Calculations on interstitial B paired with Al substituting for Ru in hexagonal Ru (P6$_3$/mmc, hexagonal) (separated by 3.56 Å, 2 host atoms adjacent to both, 6 Ru around B, 96-site supercell) with r2SCAN yield a shortest B-Ru interatomic distance of 2.00 Å.